Calculated properties

adsorbed atomic Cl on Si-terminated CoSi2(111) precovered with 10.8 × 10¹⁴ H atoms/cm², in-plane cell area 1.12 nm² | rev-vdW-DF2 | d_min(Cl–Si), adsorbate Cl to surface Si: 2.12 Å
Cl adsorbed on the Si-terminated (112) surface of tetragonal MoSi2 with 6.5 preadsorbed Br atoms per nm², in-plane cell area 1.24 nm² | rev-vdW-DF2 (remark: the surface itself rearranges; the layer has a lower arrangement that the search missed) | d_min(Cl–Si), adsorbate Cl to surface Si: 2.19 Å | d_min(Cl–Mo), adsorbate Cl to surface Mo: 2.58 Å